Simulation summary

wurtzite AlN co-doped with B (4.17% of cation sites) and Gd (4.17% of cation sites), stress-free, one quasi-random Al44B2Gd2N48 cell, single domain by r2SCAN+rVV10 (remark: not checked against measurements) → second-order elastic constant C11 380 GPa, second-order elastic constant C12 140 GPa, second-order elastic constant C13 114 GPa, second-order elastic constant C33 368 GPa, second-order elastic constant C44 112 GPa
NH2/NH-terminated a-Si3N4 (4.3 NH2 nm⁻², 4.3 NH nm⁻²), Ga atom (bonded to 3 C, and to N of the surface) of intact adsorbed GaEt3, coverage 0.86 per nm² by PBEsol ΔSCF on r2SCAN+rVV10 geometries (remark: its lab check passed, but had no case like this; one small patch, and a learned potential made the glass; the surface is metastable, as it has a lower form; its calibration, in a metal, may not carry over) → E_B(Ga 2p3/2) (adsorbate-free surface E_vac = 0, calibrated to one experimental line) 1119.93 eV
surface reaction C2H4(ads) + O(ads) → CH2CH(ads) + OH(ads) on Cu(111) by r2SCAN+rVV10//rev-vdW-DF2 (remark: the same calculation in rev-vdW-DF2 missed its lab check) → reaction barrier referenced to the separately adsorbed reactants 1.02 eV
saddle point for the gas-phase MoCl5 + SiH2Cl2 → MoHCl4 + SiHCl3 ligand-exchange reaction, doublet path by ωB97X-V → magnitude of ν_imag 102 cm^-1, length of the extra molybdenum-silicon bond connecting the two reaction partners 3.13 Å, Mayer bond order of the extra molybdenum–silicon bond connecting the two reactant fragments 0.21, sum of Hirshfeld charges on the atoms of the first reactant 0.03 e, net spin population on the first reactant fragment 1.01
amorphous In-Ga-Zn oxide (In:Ga:Zn = 10:1:1), In atom (bonded to 6 O at 2.13 to 2.41 Å), defect-free, quenched sample 3 by HSE06 on r2SCAN geometries (remark: such values missed their lab check, which had only other elements; a learned potential made the glass; the sign means little, as η is near 1) → C_Q(¹¹⁵In) 80 MHz
α-quartz SiO2 (P3_221), Cu atom occupying a Si lattice site (Cu_Si), charge 0, spin 3/2, about C2 symmetry, nucleus: Si with 4 O at 1.61 Å, 5.84 Å from the atom with the most spin, mean of 2 alike by DD-PBE0 on HSE06 geometries → atomic spin population (Voronoi partitioning) 0.001 electrons
RhBi3 (Pnma), r2SCAN structure, axes b < a < c by DFT-PBEsol (remark: without dispersion, so weakly bound layers or chains may lie too far apart) → specific Sharvin conductance, (111) plane 0.398 ×10¹⁵ S/m²
pseudomorphic Re/Ir(111) by DFT-PBEsol (remark: the same calculation in r2SCAN+rVV10 missed its lab check on wetting) → wetting energy per atom for monolayer 1 (relative to unstrained bulk metal, negative if wetting is favorable) 0.11 eV, differential formation energy per atom of monolayer 2 (reference: unstrained bulk metal) -0.18 eV, differential formation energy per atom of monolayer 3 (reference: unstrained bulk metal) -0.04 eV, first-monolayer wetting energy per unit area relative to the bulk metal (negative = wetting) 0.27 J m⁻², average energy per atom to desorb the whole first monolayer as free atoms 8.68 eV, energy per atom to bury the first monolayer beneath the top substrate layer -0.75 eV
aqueous conversion of [TiO(C2O4)(OH)2]²⁻ (distorted square pyramidal, singlet, ligand bound by 2 carboxyl O) to [TiO(C2O4)(OH)2(H2O)]²⁻ (octahedral, singlet, ligand bound by 2 carboxyl O), balanced by liquid water; ligand, in any protonation state: oxalate by LC-ωPBE-D3(BJ)/SMD//B3LYP-D4 with no outer waters (remark: not checked against measurements) → ΔG⦵ at 25 °C 24.5 kJ/mol
amorphous In-Ga-Zn oxide (In:Ga:Zn = 1:3:6), Zn atom (bonded to 4 O; 3.84 Å from the defect) at interstitial H (charge -1; as a hydroxyl; nearest metals Zn at 2.3 Å, Zn at 2.4 Å, Ga at 2.4 Å, Zn at 2.7 Å and Zn at 2.9 Å) by DFT-r2SCAN (remark: such values missed their lab check; a learned potential made the glass; metals trap two of the electrons, and in HSE06 such forms are almost never as stable as charge +1; the sign means little, as η is near 1) → ⁶⁷Zn NQCC (C_Q) -28.4 MHz, asymmetry η_Q of the quadrupole coupling tensor 0.91
gas-phase reaction e + AuBr3 → AuBr2 + Br⁺ + 2e by CCSD(T)//ωB97X-D3(BJ) (remark: not checked against measurements; includes a large, rough spin-orbit shift) → thermochemical threshold at 0 K 12.60 eV
the gas-phase dissociation ZnCp2 → ZnCp + Cp by B2GP-PLYP-D3(BJ)//ωB97X-D3(BJ) (remark: not checked against measurements) → energy required to break the bond at T = 0 K 2.56 eV